1. amorphous Ta2O5 bearing 4.7 OH groups per square nanometer, C atom (in C4H10AlO; bonded to 3 H and C; one of 2 alike) of the adsorbed product of the step O-H* + AlMe2(OiPr) → O-AlMe(OiPr)* + CH4, adsorbed at an areal density of 0.79/nm²: r2SCAN+rVV10 (remark: one small patch, and a learned potential made the glass; the surface is metastable, as it has a lower form; the product may have lower forms) bonded C–H distance 1.09 Å, bond length d(C-C) 1.52 Å, height relative to the topmost heavy atom of the surface before adsorption 2.9 Å
2. CH2OH on the Al-terminated (110) surface of D0₂₃ ZrAl3: rev-vdW-DF2 adsorbate net charge from Bader charge analysis -0.85 e, work function shift on adsorption at 1 adsorbate per 1.47 nm² -0.46 eV, harmonic ν_max of the adsorbate 3596 cm^-1
3. oxygen vacancy near the Al2O3/GaN(0001) interface, 1.1 Å into the amorphous Al2O3 from interface 2, the N face, (000-1), of GaN against Al2O3, total charge +2, reaction: among the atoms of H in the O vacancy + H on a nearby anion, a step that breaks N-H, Al-H, Al-O, Al-H and Al-O and forms N-Al, Al-H, Al-H and O-H: r2SCAN + transition-state theory with a kT/h prefactor (remark: one path at one site in one model; a more direct path may be much lower; not checked against measurements) log₁₀ of the forward reaction rate (s⁻¹) including zero-point energy at 125 °C -0.5, log₁₀ of the forward reaction rate (s⁻¹) including zero-point energy at 400 °C 5.2, zero-point-corrected log10 of the reverse reaction rate in s⁻¹ at 125 °C -2.3, zero-point-corrected log10 of the reverse reaction rate in s⁻¹ at 400 °C 4.1
4. hydroxylated α-Al2O3(0001), with 15.3 bridging OH per nm², band of the O-H stretch of OH bonded to two Al (the lower in wavenumber of 2 such; 2 modes per cell) at the reacting site before the step O-H* + HfBr4 → O-HfBr3* + HBr, 1.4 nm² cell: rev-vdW-DF2 (remark: such values missed their lab check in r2SCAN+rVV10) intensity-weighted mean harmonic frequency 3672 cm^-1
5. low quartz (SiO2), Ge(Si)-Zr(Si) associate, charge -1, spin 1/2, about C1 symmetry, nucleus: O with 1 Si at 1.59 Å and 1 Ge at 1.81 Å, 1.81 Å from the atom with the most spin: HSE06 (remark: a lower, rearranged state exists) p-orbital spin population in the atom's PAW sphere 0.032 electrons
6. loss of one H atom from adsorbed (CH3)3CNH2 to the Ru(0001) surface, leaving CH3C(CH2)(CH3)NH2* and H*, at an oxygen precoverage of 9.8 atoms per nm², cell cross-section 1.02 nm^2: rev-vdW-DF2 (remark: this method missed its lab check on clean surfaces' barriers) E_TS − E_IS, with the adsorbed reactant as initial state 0.82 eV, transition-state destabilization relative to the clean surface, both energies referenced to the gas (positive = less stable) 0.00 eV
7. monoclinic ZrO2, Pd(Zr), +2 charge state, S = 1, near-C1 symmetry: HSE06 (remark: a lower, rearranged state exists) summed spin population Σρ(O) 2.00 electrons, summed spin population Σρ(Pd) 0.06 electrons, summed spin population Σρ(Zr) -0.06 electrons
8. reaction Rh(CH2CHCHCH2)(Cp)* → Rh(Cp)* + CH2CHCHCH2* on Rh(211) precovered with 11.2 H per nm², cell cross-section 1.78 nm^2: harmonic transition-state theory on r2SCAN+rVV10//rev-vdW-DF2 (remark: the same calculation in rev-vdW-DF2 missed its lab check on clean surfaces' barriers; the slab's lower magnetic state isn't used; may be too fast, as any rise to the separated fragments isn't counted) log10 of the forward rate coefficient in s⁻¹ at 200 °C 13.0, log10 of the forward rate coefficient in s⁻¹ at 300 °C 13.1, log10 of the forward rate coefficient in s⁻¹ at 400 °C 13.1, log10 γ (reaction probability per gas-phase collision with the surface, no blocking by the layer, 300 °C) 0.0
9. Ga3AlP4 [P-43m], Si(i), ordered phase of the alloy: G0W0@r2SCAN + r2SCAN relaxation energies (remark: a lower state may be missing; the guest may have taken a host atom's site; an unsure finite-size correction; not converged with the cell's size; not checked against measurements) (+2/+4) CTL above the VBM 0.50 eV
10. 6-cation-layer rutile (P42/mnm) TiO2(110) slab in vacuum, 2×1 cell, bare, 2 Y and 1 V_O per 38 Å² cell with Y substituted for Ti, dopants in the middle layers: one-shot HSE06 on r2SCAN+rVV10 orbitals and geometries (remark: not checked against measurements) solution energy (taking up bixbyite Y2O3 and giving off rutile TiO2) 0.726 eV per Y
11. a 5-atom Sb cluster on bare wurtzite ZnO(10-10), unreacted with the surface: PBEsol (remark: the same calculation in r2SCAN+rVV10 missed its lab check; the flat form isn't level) energy difference between heaped or upright and flat-lying structures (former minus latter) -0.01 eV
12. AlN, S(N)-S(N) associate, charge -1, spin 1/2, about Cs symmetry, nucleus: Al with 3 N at 1.89 to 1.90 Å and 1 S at 2.25 Å, with the most spin: HSE06 (remark: the isotropic part lacks core polarization) a_iso(²⁷Al) 294 MHz, ²⁷Al dipolar hyperfine coupling b (A_∥ = a_iso + 2b) 30.8 MHz